We ran rev-vdW-DF2 on MoOI3_ads on molybdenum (321) (remark: a pose with a barely broken bond is lower; some starts fell apart, so it may be short-lived) and found that its d_min(Mo_ads-Mo_surf) is 2.58 Å, its nearest-neighbour I_ads–Mo_surf distance is 2.81 Å, its nearest-neighbour O_ads–Mo_surf distance is 1.97 Å, its d_max(Mo-I) within the adsorbate is 3.01 Å and its d(Mo–O) in the adsorbate is 2.06 Å.